tetragonal HfGeO<sub>4</sub> (hafnium germanate) (space group I-4m2, No. 119) | LMBJ | directionally averaged hole effective mass (harmonic mean) 3.760 m_e
rhombohedral CaAl<sub>2</sub>SnO<sub>6</sub> (space group R3, No. 146) | MGGAC (remark: doubtful) | directionally averaged hole effective mass (harmonic mean) 2.615 m_e
orthorhombic FeRu<sub>3</sub>Ga<sub>12</sub> (space group Amm2, No. 38) | r2SCAN+rVV10 | directionally averaged hole effective mass (harmonic mean) 0.413 m_e | energy of mixing ΔE<sub>mix</sub> (reference states: FeGa<sub>3</sub> and RuGa<sub>3</sub>, both in space group P42/mnm) 4.575 meV per atom
cubic LiBeZrAu (space group F-43m, No. 216) | PBEsol (remark: doubtful) | directionally averaged hole effective mass (harmonic mean) 1.126 m_e
trigonal Hf<sub>2</sub>TiSiC<sub>4</sub> (space group P3m1, No. 156) | SCAN+rVV10 (remark: doubtful) | directionally averaged hole effective mass (harmonic mean) 3.269 m_e
orthorhombic Al<sub>3</sub>P<sub>2</sub>As (space group C222, No. 21) | LDA | directionally averaged hole effective mass (harmonic mean) 0.297 m_e
Sr2CaSnSe4 (space group P2/m) | mTASK | directionally averaged hole effective mass (harmonic mean) 0.595 m_e
KNa4I5 (space group R-3m) | r2SCAN | directionally averaged hole effective mass (harmonic mean) 0.976 m_e
triclinic Zn<sub>4</sub>Hf<sub>3</sub>SnO<sub>12</sub> (space group P-1, No. 2) | PBEsol (remark: doubtful) | directionally averaged hole effective mass (harmonic mean) 0.978 m_e
orthorhombic Y<sub>3</sub>Sc<sub>2</sub>AlN<sub>6</sub> (space group Cmmm, No. 65) | r2SCAN | directionally averaged hole effective mass (harmonic mean) 0.413 m_e
triclinic SiGeSe<sub>4</sub>O<sub>12</sub> (space group P-1, No. 2) | PBEsol (remark: doubtful) | directionally averaged hole effective mass (harmonic mean) 3.689 m_e
Sc3InGa2N6 (space group P3m1) | r2SCAN | directionally averaged hole effective mass (harmonic mean) 0.517 m_e
cubic La<sub>5</sub>AgS<sub>8</sub> (space group F-43m, No. 216) | PBEsol | directionally averaged hole effective mass (harmonic mean) 2.168 m_e | arithmetic mean of the Voigt and Reuss shear moduli 11.95 GPa | E<sub>VRH</sub> 33.34 GPa | elastic stiffness constant C<sub>11</sub> 64.50 GPa | elastic stiffness constant C<sub>12</sub> 47.38 GPa
rhombohedral CdLu<sub>2</sub>SiO<sub>6</sub> (space group R-3, No. 148) | AM05 | directionally averaged hole effective mass (harmonic mean) 2.027 m_e
cubic Be<sub>4</sub>SeO<sub>3</sub> (space group P-43m, No. 215) | LDA (remark: doubtful) | directionally averaged hole effective mass (harmonic mean) 0.740 m_e
tetragonal NaKSe (space group P4/nmm, No. 129) | rMS-RPBEl | directionally averaged hole effective mass (harmonic mean) 1.814 m_e
rhombohedral MgPbSSe (space group R3m, No. 160) | PBEsol | directionally averaged hole effective mass (harmonic mean) 0.285 m_e | arithmetic mean of the Voigt and Reuss shear moduli 32.61 GPa | E<sub>VRH</sub> 83.47 GPa | elastic stiffness constant C<sub>11</sub> 99.75 GPa | elastic stiffness constant C<sub>12</sub> 39.85 GPa
hexagonal AgLa<sub>2</sub>C<sub>3</sub>O<sub>9</sub>F (space group P-6m2, No. 187) | PBEsol (remark: doubtful) | directionally averaged hole effective mass (harmonic mean) 1.920 m_e
trigonal MnPd<sub>2</sub>O<sub>6</sub> (space group P-31m, No. 162) | r2SCAN+rVV10 | directionally averaged hole effective mass (harmonic mean) 3.065 m_e | highest spin magnetic moment among all atomic sites 2.683 μ_B
BaCdF4 (space group Cmcm) | PBEsol (remark: doubtful) | directionally averaged hole effective mass (harmonic mean) 2.342 m_e
orthorhombic Sr<sub>4</sub>N<sub>2</sub>Se (space group Cmcm, No. 63) | PBEsol | directionally averaged hole effective mass (harmonic mean) 0.935 m_e | arithmetic mean of the Voigt and Reuss shear moduli 27.81 GPa | E<sub>VRH</sub> 71.22 GPa | Poisson's ratio (Voigt–Reuss–Hill average) 0.281 | isotropic aggregate V<sub>P</sub> 4.431 km/s
AuAlSSe (space group I212121) | r2SCAN (remark: doubtful: two programs disagree under PBEsol) | directionally averaged hole effective mass (harmonic mean) 0.898 m_e
hexagonal KGeP (space group P6<sub>3</sub>mc, No. 186) | PBEsol+D3 | directionally averaged hole effective mass (harmonic mean) 0.346 m_e
orthorhombic SrCaMgP<sub>2</sub> (space group Cmc2<sub>1</sub>, No. 36) | r2SCAN+D3(BJ)-ATM | directionally averaged hole effective mass (harmonic mean) 0.512 m_e